{"compound": "AbA-BcB-CbC-stacked 3-layer WS2", "system": "sites labeled bottom to top, uppercase for anions and lowercase for cations", "method": "optB86b-vdW", "remark": "not checked against measurements", "calculated energy gap [eV]": 1.24}
{"compound": "a free-standing (101) film of 4 cation layers cut from rutile (P42/mnm) SnO2", "system": "bare", "method": "r²SCAN+rVV10", "remark": "not checked against measurements", "⟨q_Bader⟩ of cations in cation layer 1 (surface layer = 1, average of both faces) [e]": 2.47, "⟨q_Bader⟩ of cations in cation layer 2 (surface layer = 1, average of both faces) [e]": 2.59}
{"compound": "α-quartz SiO2", "space_group": "P3221", "system": "interstitial H next to interstitial H, charge -1, spin 1/2, about C2 symmetry, nucleus: O with 2 Si at 1.58 to 1.73 Å, 2.23 Å from the atom with the most spin, mean of 2 alike", "method": "DD-PBE0 on HSE06 geometries", "remark": "this charge is never the stable one", "isotropic part of the ¹⁷O hyperfine tensor [MHz]": 3.41, "¹⁷O dipolar hyperfine coupling T (A∥ = a_iso + 2T) [MHz]": -5.17, "¹⁷O CQ [MHz]": -4.77, "net spin within the atom's Voronoi cell [electrons]": 0.023}
{"compound": "amorphous HfO2 with 6.7 OH per nm²", "system": "Cl atom (bonded to Zr, and to Hf of the surface; Cl-Zr 2.57 Å, Cl-surface Hf 2.62 Å) of intact adsorbed ZrCl4, coverage 0.84 per nm²", "method": "r²SCAN ΔSCF on r²SCAN+rVV10 geometries", "remark": "not checked against measurements; one small patch, and a learned potential made the glass; a bond of the surface opens", "chemical shift ΔEb of the chlorine 2p3/2 binding energy relative to chlorine bonded to zirconium in ZrCl4 vapour [eV]": -2.63, "Cl 2p3/2 initial-state shift vs. Zr-bound Cl in ZrCl4(g) [eV]": -1.47, "final-state term of ΔBE(Cl 2p3/2) vs. gas-phase ZrCl4 (reference Cl bonded to Zr) [eV]": -1.16}
{"compound": "Yb-substituted wurtzite AlN (16.7% cation-site substitution)", "system": "σ = 0, single SQS configuration, Al40Yb8N48", "method": "DFT (LDA)", "remark": "the same calculation in r2SCAN+rVV10 missed its lab check", "optical dielectric constant normal to the c-axis": 4.97, "high-frequency dielectric constant parallel to the c axis": 5.16}
{"compound": "Re", "space_group": "P63/mmc", "system": "Co migration by the vacancy mechanism, on Re's site, paired with a vacancy of Re", "method": "optB86b-vdW on r²SCAN geometries", "remark": "the same calculation in r2SCAN missed its lab check on differences between solutes", "Q with thermal equilibrium vacancies [eV]": 5.22, "activation energy for diffusion with a frozen-in vacancy concentration [eV]": 1.88}
{"compound": "c-BN", "system": "O_i, charge state q = 0", "method": "DFT (r2SCAN)", "minimum principal value of the onsite force-constant tensor Φii of the oxygen atom [eV/Å²]": 13.8, "on-site IFC of O (intermediate axis) [eV/Å²]": 43.2, "O self-force constant along the stiffest principal axis [eV/Å²]": 76.0}
{"compound": "solid Ga(acac)(Me)2", "system": "hypothetical molecular crystal, P-1, primitive cell containing 2 f.u., structure prototype: the In analog", "method": "rev-vdW-DF2", "remark": "this method missed its lab check on differences between like compounds; melting and decomposition are ignored; this method overstates metal-organics' vapor pressures, on average over tenfold; this functional's sublimation energies depend on the pseudopotentials", "log10 of the vapor pressure in Pa at -50 °C": -1.0, "log10 of the vapor pressure in Pa at 0 °C": 2.2, "log10 of the vapor pressure in Pa at 25 °C": 3.4, "log10 of the vapor pressure in Pa at 50 °C": 4.4, "T_sub(P_vap = 1 Torr) [K]": 271}